DFT results

With r²SCAN+rVV10, we obtain for monoclinic C22H10Cl2F2O4 in P21/c an avg. Bader vol. (C) of 9.4 Å³, an avg. Bader vol. (H) of 6.0 Å³, an avg. Bader vol. (O) of 16.2 Å³, an avg. Bader vol. (Cl) of 30.1 Å³ and an avg. Bader vol. (F) of 16.3 Å³.
Calculations on monoclinic LaMg3Co in P21/m with r2SCAN meta-GGA yield an ε2^inter(0.5 eV) of 66, an ε2^inter(0.75 eV) of 69, an ε2^inter(1 eV) of 49, an ε2^inter(1.25 eV) of 37, an ε2^inter(1.5 eV) of 30 and an ε2^inter(2 eV) of 23.
Calculations on Ti7SiN8 in Fm-3m with r2SCAN meta-GGA yield a B0 of 290 GPa.
Calculations on orthorhombic NiIr5 in Pmmn with r2SCAN meta-GGA yield a ħω_p of 4.28 eV, an rms Fermi velocity ⟨v_F²⟩^(1/2) of 2.88 ×10⁵ m/s, a bulk resistivity × electron mean free path of 8.61 ×10⁻¹⁶ Ω m², a smallest principal plasma frequency of 4.06 eV, a plasma frequency along the direction where it is highest of 4.43 eV and a ρλ product along the best axis of 7.76 ×10⁻¹⁶ Ω m².